{"formula": "RhPdAs", "sg": "#129", "case": "ε_[100] = -0.8%, uniaxial", "xc": "DFT-LDA", "V/N [Å3/atom]": 14.8}
{"formula": "ScCrW4", "sg": "#8", "case": "at 1.5 GPa", "xc": "r2SCAN meta-GGA", "V/N [Å3/atom]": 15.7}